monoclinic GaNaO₅W (C2/c) by r²SCAN shifted to the HSE06 gap => refractive index at 589 nm for light polarized along b 2.09, RI (589 nm, ⊥ bc plane) 2.09, refractive index at 589 nm for light polarized along c 2.14
triclinic C₁₃H₉F₂NO (P1̄) by r²SCAN+rVV10 shifted to the HSE06 gap => refractive index n for 589 nm light polarised nearly perpendicular to (010) 1.60, 589 nm refractive index along an indicatrix axis inclined at 7° to a 1.91, refractive index (589 nm, 17° from c) 2.12
KMnPuS3 (Cmcm) by r²SCAN+rVV10 shifted to the HSE06 gap => refractive index at 589 nm for light polarized along a 2.36, refractive index at 589 nm for light polarized along b 2.11, refractive index at 589 nm for light polarized along c 2.47
rhombohedral Br₆Cs₃V (R3̄c) by r²SCAN+U+rVV10 shifted to the HSE06 gap => ordinary refractive index at 589 nm 1.77, refractive index at 589 nm for light polarized along c 1.76